CaMgAsI (Pmm2), +2% biaxial strain in the (001) plane; PBE+D3(BJ); cell volume per atom 36.3 Å^3/atom
rhombohedral ordered CoGe0.25Si0.75 (R3), under an applied pressure of 6 GPa; GFN1-xTB (tight binding); cell volume per atom 11.3 Å^3/atom